Computed values

formula  space group  functional  result
ZrS  F-43m, no. 216  DFT (PBEsol)  D_calc 4.455 g/cm^3; nearest-neighbor distance averaged over all atoms 2.462 Å; lattice parameter along the a axis 5.686 Å; shortest interatomic distance involving Zr 2.462 Å
W2IrRh3Al2  Amm2, no. 38  r2SCAN meta-GGA  D_calc 13.73 g/cm^3; nearest-neighbor distance averaged over all atoms 2.604 Å
Hf4NiSb  P4/mcc  r2SCAN meta-GGA  D_calc 12.32 g/cm^3; nearest-neighbor distance averaged over all atoms 2.711 Å; lattice parameter along the a axis 6.602 Å; unit-cell edge length c 5.530 Å; mean distance between the antimony site and the 10 closest atoms 2.947 Å
W2Zr2S5Se3  P3m1  r2SCAN+rVV10  D_calc 6.087 g/cm^3; nearest-neighbor distance averaged over all atoms 2.532 Å; lattice parameter along the a axis 3.508 Å; unit-cell edge length c 24.26 Å; mean distance between the zirconium site and the 6 closest atoms 2.560 Å
LaHfNO2  Pmma  r2SCAN meta-GGA  D_calc 8.623 g/cm^3; nearest-neighbor distance averaged over all atoms 2.149 Å; lattice parameter along the a axis 5.924 Å; lattice parameter b 3.973 Å; unit-cell edge length c 5.947 Å; mean distance between the hafnium site and the 6 closest atoms 2.077 Å
Ag3BiGa2Se6  I-4  HSE06 hybrid DFT  D_calc 5.787 g/cm^3; nearest-neighbor distance averaged over all atoms 2.522 Å; lattice parameter along the a axis 6.101 Å; unit-cell edge length c 35.34 Å; mean distance between the bismuth site and the 4 closest atoms 2.817 Å
Fe7InAl4  P-3m1, no. 164  r2SCAN meta-GGA  D_calc 6.425 g/cm^3; nearest-neighbor distance averaged over all atoms 2.469 Å; lattice parameter along the a axis 4.208 Å; unit-cell edge length c 10.34 Å; mean distance between the indium site and the 14 closest atoms 2.796 Å
Zn4MnSe4Te  I-4, no. 82  DFT (PBEsol)  D_calc 5.306 g/cm^3; nearest-neighbor distance averaged over all atoms 2.468 Å; lattice parameter along the a axis 9.092 Å; unit-cell edge length c 5.754 Å; mean distance between the zinc site and the 4 closest atoms 2.490 Å